Task: estimate the r2SCAN+rVV10 result for the band of the O-H stretch of hydrogen-bonded OH bonded to two Al and Ru (the higher in wavenumber of 2 such; one mode per cell) at the reacting site after the step O-H* + Ru(EtCp)2 → O-Ru(EtCp)* + EtCpH on hydroxyl-covered (0001) face of alpha-Al<sub>2</sub>O<sub>3</sub> with 15.3 bridged OH groups/nm² (1.4 nm² per periodic cell) (remark: such values missed their lab check in r2SCAN+rVV10; the product may have lower forms).
Answer: band position (harmonic approximation) 3634 cm^-1 and harmonic wavenumber with deuterium substituted for hydrogen 2646 cm^-1